Simulation summary

As2Te2Se (No. 166)
functional: r²SCAN+rVV10 and r²SCAN
mean optical dielectric constant: 33.92

Ag2Ga2SeS3 (No. 5), evaluated at temperature T = 300 K
functional: DFT-r2SCAN
κ_L along a in a single 100 nm grain: 0.65 W/(m K)
lattice thermal conductivity along the b axis within a single 100 nm grain: 0.64 W/(m K)
c-axis lattice thermal conductivity of a single 100 nm grain: 0.67 W/(m K)

In3SbS6 (No. 11), electrons
functional: HSE06 + spin-orbit coupling
max. power factor/τ (T = 300 K): 11 ×10¹⁰ W/(m K² s)
max. power factor/τ (T = 600 K): 22 ×10¹⁰ W/(m K² s)
max. power factor/τ (T = 900 K): 35 ×10¹⁰ W/(m K² s)

magnesium molybdenum oxide MgMoO4 (No. 63), evaluated at temperature T = 600 K
functional: DFT-r2SCAN
50% thermal conductivity accumulation frequency at 100 nm grain size: 98 1/cm
90% thermal conductivity accumulation frequency at 100 nm grain size: 337 1/cm

layered LiCoO2, evaluated at temperature T = 600 K
functional: r²SCAN+U
percentage ratio of third-order to harmonic forces under classical thermal sampling: 20
% of heat-carrying phonon scattering from 4ph processes: 25
percentage contribution of tunneling to thermal conductivity: 3

Ba2Ca2Sb2O (No. 139)
functional: r²SCAN+rVV10
rms thermal displacement of O atoms parallel to c at 298 K: 0.122 Å
u_rms,⊥c(O, 298 K): 0.094 Å

NaBC6H3F5 (P21), holes
functional: HSE06 + spin-orbit coupling
S (900 K, doping 1e+18 cm⁻³): 816 μV/K
S (900 K, doping 1e+19 cm⁻³): 618 μV/K
S (900 K, doping 1e+20 cm⁻³): 419 μV/K
S (900 K, doping 1e+21 cm⁻³): 220 μV/K

intermetallic RhHg2 (No. 123)
functional: DFT-r2SCAN
average phonon frequency of the Rh atoms: 151 1/cm
average phonon frequency of the Hg atoms: 84 1/cm

Sr5Te4S (No. 139), holes
functional: HSE06 + spin-orbit coupling
S (300 K, doping 1e+18 cm⁻³): 408 μV/K
S (300 K, doping 1e+19 cm⁻³): 217 μV/K
S (300 K, doping 1e+20 cm⁻³): 76 μV/K
S (300 K, doping 1e+21 cm⁻³): 27 μV/K

In2O(PO4) (P-1), holes
functional: r²SCAN + spin-orbit coupling
max. power factor/τ (T = 300 K): 11 ×10¹⁰ W/(m K² s)
max. power factor/τ (T = 600 K): 17 ×10¹⁰ W/(m K² s)
max. power factor/τ (T = 900 K): 18 ×10¹⁰ W/(m K² s)

gallium antimonide GaSb
functional: r²SCAN+rVV10
constant-volume specific heat capacity at 298 K: 0.248 kJ/(kg K)

KLiSi2O5 (No. 4)
functional: DFT-r2SCAN
ω_LO,max: 1170 1/cm

intermetallic RbAu (No. 221)
functional: DFT-r2SCAN
static ε_r: 8.5

BiPdSbO6 (No. 149)
functional: DFT-r2SCAN
remark: signs depend on the cell's orientation
second-order non-linear optical coefficient d22: 25.4 pm/V

cadmium oxide CdO (No. 160), electrons
functional: r²SCAN + spin-orbit coupling
remark: The undoped crystal's own electrons and holes change the coefficient by 10 μV/K or more up to 10¹⁸ per cm³ at 300 K, up to 10¹⁸ at 600 K and up to 10¹⁹ at 900 K, and the second set's often at heavier doping and lower temperature too. Those values hang on the gap, and on giving electrons and holes the same relaxation time. r2SCAN usually makes a gap too narrow. HSE06 gives these bands a gap of 1.05 eV
S (300 K, doping 1e+18 cm⁻³): -134 μV/K
S (300 K, doping 1e+19 cm⁻³): -58 μV/K

KDP-type NH6AsO4, holes
functional: HSE06 + spin-orbit coupling
remark: The holes are so heavy that they may hop rather than move in bands, which the calculation assumes
max. power factor/τ (T = 300 K): 12 ×10¹⁰ W/(m K² s)
max. power factor/τ (T = 600 K): 11 ×10¹⁰ W/(m K² s)
max. power factor/τ (T = 900 K): 9.6 ×10¹⁰ W/(m K² s)